Calculated properties

Task: estimate the HSE06 result for a (010)-oriented slab of Ga<sub>3</sub>Al<sub>2</sub>NP<sub>4</sub> (about 8 Å thick (on the ordered crystal's own axes)).
Answer: ionization potential (IP) 6.09 eV

Task: estimate the SevenNet-l3i5 (machine-learned potential) result for Fe<sub>2</sub>Pd<sub>3</sub>Pt<sub>3</sub> (Fmmm) (remark: not the ground state).
Answer: formation energy -0.19 eV per atom